Simulation summary

We ran B2GP-PLYP-D3(BJ)//ωB97X-D3(BJ) on the gas-phase dissociative electron attachment e⁻ + MoCl(OMe) → Mo(OMe)⁻ + Cl (remark: not checked against measurements) and found that its thermochemical threshold energy at 0 K is 3.75 eV. We ran B2GP-PLYP-D3(BJ)//ωB97X-D3(BJ) on the gas-phase dissociative ionization e⁻ + WO(NMe2) → WO⁺ + NMe2 + 2 e⁻ (remark: not checked against measurements) and found that its thermochemical threshold energy at 0 K is 11.48 eV. When the gas-phase dissociative ionization e⁻ + SiMe(OMe)3 → Si(OMe)3⁺ + CH3 + 2 e⁻ is calculated with CCSD(T)//ωB97X-D3(BJ) (remark: not checked against measurements), the thermochemical threshold energy at 0 K is 10.18 eV. We ran r2SCAN-D4//ωB97X-D3(BJ) on the gas-phase dissociative ionization e⁻ + BH3(py) → BH3 + pyridine⁺ + 2 e⁻ (py: pyridine) (remark: not checked against measurements) and found that its thermochemical threshold energy at 0 K is 10.30 eV. We ran B2GP-PLYP-D3(BJ)//ωB97X-D3(BJ) on the gas-phase dissociative electron attachment e⁻ + TaO2H → Ta(O)H + O⁻ (remark: not checked against measurements; a ground state's spin is unsure) and found that its thermochemical threshold energy at 0 K is 6.02 eV. We ran B2GP-PLYP-D3(BJ)//ωB97X-D3(BJ) on gas-phase negative ion formation via e⁻ + AsH₂Br → AsH₂⁻ + Br (remark: not checked against measurements) and found that its thermochemical threshold energy at 0 K is 1.43 eV. We ran PBE0-D3(BJ)//ωB97X-D3(BJ) on electron-impact cracking of GeH₂(OH)₂ gas to GeH₂(OH)⁺ + OH + 2e⁻ (remark: not checked against measurements) and found that its thermochemical threshold energy at 0 K is 11.85 eV. When the gas-phase dissociative ionization e⁻ + Al(EtCp)Me2 → Al(EtCp)Me⁺ + CH3 + 2 e⁻ is calculated with B2GP-PLYP-D3(BJ)//ωB97X-D3(BJ) (remark: not checked against measurements), the thermochemical threshold energy at 0 K is 8.08 eV. We ran B2GP-PLYP-D3(BJ)//ωB97X-D3(BJ) on the gas-phase electron-impact dissociative ionization e + SO₂Br → SO₂⁺ + Br + 2e (remark: not checked against measurements) and found that its thermochemical threshold energy at 0 K is 12.21 eV. We ran B2GP-PLYP-D3(BJ)//ωB97X-D3(BJ) on electron-impact cracking of Ru(CO)(NH₃) gas to Ru(CO)⁺ + NH₃ + 2e⁻ (remark: not checked against measurements) and found that its thermochemical threshold energy at 0 K is 8.97 eV. We ran r2SCAN-D4//ωB97X-D3(BJ) on the gas-phase dissociative ionization e⁻ + IrBr(CO)2 → IrBr(CO)⁺ + CO + 2 e⁻ (remark: not checked against measurements) and found that its thermochemical threshold energy at 0 K is 11.84 eV. When the gas-phase dissociative electron attachment e⁻ + Al(MeCp) → Al⁻ + MeCp is calculated with r2SCAN-D4//ωB97X-D3(BJ) (remark: not checked against measurements), the thermochemical threshold energy at 0 K is 3.21 eV. When dissociative electron attachment to gas-phase SiFCl₂I yielding Cl⁻ and SiFClI is calculated with CCSD(T)//ωB97X-D3(BJ) (remark: not checked against measurements), the thermochemical threshold energy at 0 K is 1.15 eV. When the reaction C₆F₁₄(g) + e⁻ → CF₃CFCF₂CF₂CF₂CF₃⁺(g, rearranged) + F⁻(g) + e⁻ (parent molecule: perfluorohexane) is calculated with PBE0-D3(BJ)//ωB97X-D3(BJ) (remark: not checked against measurements), the thermochemical threshold energy at 0 K is 10.94 eV. When the gas-phase dissociative electron attachment e⁻ + Si(NMe2)(OH) → Si(NMe2)⁻ + OH is calculated with PBE0-D3(BJ)//ωB97X-D3(BJ) (remark: not checked against measurements; a ground state's spin is unsure), the thermochemical threshold energy at 0 K is 4.71 eV. When the gas-phase dissociative electron attachment e⁻ + SiH2(SiMe3) → SiH(SiMe3)⁻ + H is calculated with CCSD(T)//ωB97X-D3(BJ) (remark: not checked against measurements), the thermochemical threshold energy at 0 K is 1.61 eV. We ran B2GP-PLYP-D3(BJ)//ωB97X-D3(BJ) on the gas-phase electron-impact dissociative ionization GeHCl + e⁻ → H⁺ + GeCl + 2e⁻ (remark: not checked against measurements) and found that its thermochemical threshold energy at 0 K is 16.28 eV. We ran CCSD(T)//ωB97X-D3(BJ) on the gas-phase electron-impact dissociative ionization Si(NCO)₃ + e⁻ → NCO⁺ + Si(NCO)₂ + 2e⁻ (remark: not checked against measurements) and found that its thermochemical threshold energy at 0 K is 14.91 eV. We ran CCSD(T)//ωB97X-D3(BJ) on dissociative electron attachment to gas-phase TeO₂F₂ yielding O⁻ and TeOF₂ (remark: not checked against measurements) and found that its thermochemical threshold energy at 0 K is 0.61 eV. We ran CCSD(T)//ωB97X-D3(BJ) on the gas-phase ion-pair formation e⁻ + tBuNH2 → CH3C(CH2)(CH3)NH2⁺ (rearranged) + H⁻ + e⁻ (parent molecule: tert-butylamine) (remark: not checked against measurements) and found that its thermochemical threshold energy at 0 K is 8.55 eV. We ran B2GP-PLYP-D3(BJ)//ωB97X-D3(BJ) on the gas-phase dissociative electron attachment e⁻ + ZnCl(dmp) → ZnCl⁻ + dmp (dmp: 3-dimethylaminopropyl) (remark: not checked against measurements) and found that its thermochemical threshold energy at 0 K is 1.48 eV. When the formation of the Mo(OH)⁺/OH⁻ ion pair in electron collisions with free Mo(OH)₂ molecules is calculated with B2GP-PLYP-D3(BJ)//ωB97X-D3(BJ) (remark: not checked against measurements), the thermochemical threshold energy at 0 K is 10.06 eV. We ran B2GP-PLYP-D3(BJ)//ωB97X-D3(BJ) on electron-induced heterolytic cleavage of gas-phase GeBr into the Ge cation and the Br anion (remark: not checked against measurements) and found that its thermochemical threshold energy at 0 K is 7.99 eV. When the gas-phase dissociative ionization e⁻ + Zr(OMe)4(NH3) → Zr(OMe)4⁺ + NH3 + 2 e⁻ is calculated with r2SCAN-D4//ωB97X-D3(BJ) (remark: not checked against measurements), the thermochemical threshold energy at 0 K is 9.19 eV.